First-principles data

Ag(111)/HfO$_2$($\bar{1}$11) (baddeleyite structure) stack
functional: r2SCAN+rVV10 with HSE06 band edges
electron barrier: 1.86 eV

film of monoclinic La$_2$Si$_2$O$_7$(001) on rhombohedral CdCN$_2$(01$\bar{1}$2)
functional: r2SCAN+rVV10
work of separation: 0.811 J/m²
shortest distance across: 2.18 Å
interface dipole: 0.296 eV

R-3m KLaO2(10-14) on I-4 Cu2ZnSnS4(001)
functional: r2SCAN+rVV10 with HSE06 band edges
valence offset (film less substrate): -1.81 eV
conduction offset (film less substrate): 1.99 eV

tetragonal W$_5$Si$_3$(110)/trigonal SiO$_2$(10$\bar{1}$1) interface, lattice match 2
functional: r2SCAN+rVV10 with HSE06 band edges
remark: this method failed a lab check: a barrier's change between two metals on one substrate
electron barrier: 4.33 eV
hole barrier: 3.53 eV

Fm-3m Cu(100) on Fm-3m TmN(100)
functional: r2SCAN+rVV10
shortest distance across: 2.12 Å
interface dipole: 1.65 eV

monolayer InSe on a WSi$_2$(110) electrode
functional: r2SCAN+rVV10 with HSE06 band edges
remark: the sheet didn't stay whole; this method failed a lab check: a barrier's change between two contacts, against spectra
electron barrier: 0.477 eV
hole barrier: 1.94 eV

GaS/WSi$_2$N$_4$ bilayer
functional: HSE06 with r2SCAN's spin-orbit shift
calculated lower sheet's gap: 2.73 eV
calculated upper sheet's gap: 3.30 eV

monolayer SnS$_2$ on a Rh(100) electrode
functional: r2SCAN+rVV10 with HSE06 band edges
remark: the sheet didn't stay whole; this method failed a lab check: a barrier's change between two contacts, against spectra
electron barrier: 0.696 eV
hole barrier: 1.77 eV